Computed values

Task: estimate the PBEsol result for Ba<sub>2</sub>F<sub>12</sub>TaY (space group C222) (-2% uniaxial strain along [010]) (remark: doubtful: the differences between the cells may be largely numerical noise or rounding).
Answer: mean electron mass 6.29 m_e

Task: estimate the PBE result for monoclinic HfO2 (space group P21/c) (at 5 GPa).
Answer: mean electron mass 1.26 m_e

Q: What does r²SCAN give for ordered Ga<sub>0.5</sub>Al<sub>0.5</sub>N (space group R3m)?
A: The mean electron mass is 0.24 m_e.

Q: What does PBEsol give for ordered YIn<sub>0.5</sub>Ga<sub>0.5</sub>O<sub>3</sub> (space group P-6m2) (on the lattice of Sc2InGaO6)?
A: The mean electron mass is 0.41 m_e.

Q: What does PBEsol give for Al<sub>2</sub>BaO<sub>6</sub>Sn (space group R32) (at 6 GPa) (remark: doubtful: the gap is so narrow that the bands may be inverted)?
A: The mean electron mass is 0.17 m_e.

Task: estimate the AM05 result for ordered Si<sub>2.5</sub>Ge<sub>0.5</sub>N<sub>4</sub> (space group Cc).
Answer: mean electron mass 0.53 m_e

Task: estimate the GFN1-xTB (tight binding) result for C<sub>5</sub>HfSi<sub>4</sub> (space group R3m).
Answer: mean electron mass 4.02 m_e

Task: estimate the WC result for O<sub>9</sub>Pb<sub>3</sub>Ti<sub>2</sub>Zr (space group Cm) (+1% biaxial strain in the (001) plane) (remark: doubtful).
Answer: mean electron mass 0.87 m_e